{"formula": "Cr4Sn", "sg": "I4/m", "xc": "HSE06", "formation energy [eV per atom]": 1.02}
{"formula": "Pd7PbSb2", "sg": "Fmmm", "xc": "AM05", "remark": "doubtful: it includes the strain energy of another functional's geometry", "formation energy [eV per atom]": -0.27}
{"formula": "rhombohedral Al₃CoW₂", "sg": "R-3m, no. 166", "xc": "RPA@r2SCAN", "formation energy [eV per atom]": -0.20}
{"formula": "monoclinic Sc₅YSiSe₃S₂", "sg": "Cm, no. 8", "xc": "r2SCAN+rVV10", "remark": "doubtful: it includes the strain energy of another functional's geometry", "formation energy [eV per atom]": -1.86}
{"formula": "orthorhombic ZnNiCoZr", "sg": "F222, no. 22", "xc": "PBEsol", "remark": "doubtful: it relaxed to a cell whose proportions differ from the given one's by over 8%", "formation energy [eV per atom]": -0.34}
{"formula": "rhombohedral MoMn₃O₆", "sg": "R-3, no. 148", "xc": "PBEsol", "formation energy [eV per atom]": -1.54}
{"formula": "trigonal Sn₃SeTe₂", "sg": "P-3m1, no. 164", "case": "ordered P3m1 structure with 17% unlike-atom pairs", "xc": "SOGGA", "formation energy [eV per atom]": -0.35}
{"formula": "monoclinic Sr₂Pb₂Mg₂P₂BiSb", "sg": "Cm, no. 8", "xc": "BLYP", "remark": "doubtful: it includes the strain energy of another functional's geometry", "formation energy [eV per atom]": -0.61}
{"formula": "tetragonal PdLaAs", "sg": "I4₁md, no. 109", "xc": "LDA", "remark": "doubtful: it includes the strain energy of another functional's geometry", "formation energy [eV per atom]": -1.20}
{"formula": "LiRuO3", "sg": "R-3m", "xc": "PBEsol", "formation energy [eV per atom]": -1.20}
{"formula": "Nb15Sn", "sg": "Pm-3m", "xc": "SCAN", "remark": "doubtful: it includes the strain energy of another functional's geometry", "formation energy [eV per atom]": -0.05}
{"formula": "orthorhombic Ga₄CuMnSc₂", "sg": "Amm2, no. 38", "xc": "GAM", "remark": "doubtful: it includes the strain energy of another functional's geometry", "formation energy [eV per atom]": -0.38}
{"formula": "Os3Pd4", "sg": "C2/m", "xc": "HSE06", "formation energy [eV per atom]": 0.22}
{"formula": "trigonal Bi₃Ga₃Au₄", "sg": "P3m1, no. 156", "xc": "revTPSS", "remark": "doubtful: it includes the strain energy of another functional's geometry", "formation energy [eV per atom]": -0.05}
{"formula": "tetragonal IrW₄Ti₅", "sg": "P4/mmm, no. 123", "xc": "LDA", "remark": "doubtful: it includes the strain energy of another functional's geometry", "formation energy [eV per atom]": -0.19}
{"formula": "Na2TlAsO4", "sg": "I-42m", "xc": "HSE06", "formation energy [eV per atom]": -1.54}
{"formula": "Au2CuTiTe4", "sg": "I-42m", "xc": "PET-MAD-S 1.6 (machine-learned potential)", "formation energy [eV per atom]": -0.24}
{"formula": "trigonal SnReS₂Se₂", "sg": "P-3m1, no. 164", "xc": "rVV10", "formation energy [eV per atom]": -0.19}
{"formula": "orthorhombic SiSSe", "sg": "Pmm2, no. 25", "xc": "LDA", "formation energy [eV per atom]": -0.50}
{"formula": "monoclinic Ga₃AgAsPSe₂", "sg": "P2, no. 3", "case": "ordered P2 structure", "xc": "PBEsol", "formation energy [eV per atom]": -0.37}
{"formula": "rhombohedral Ga₄HgAs₄Se", "sg": "R3m, no. 160", "xc": "LDA", "remark": "doubtful: it includes the strain energy of another functional's geometry", "formation energy [eV per atom]": -0.30}
{"formula": "orthorhombic Pt₂Nb", "sg": "Immm, no. 71", "xc": "SevenNet-0 (machine-learned potential)", "formation energy [eV per atom]": -0.69}
{"formula": "rhombohedral AlCr₂C", "sg": "R3m, no. 160", "xc": "LDA", "remark": "doubtful: it includes the strain energy of another functional's geometry", "formation energy [eV per atom]": -0.18}
{"formula": "tetragonal CdCu₂Sr₂O₂Se₂", "sg": "I4/mmm, no. 139", "xc": "PBEsol", "formation energy [eV per atom]": -1.33}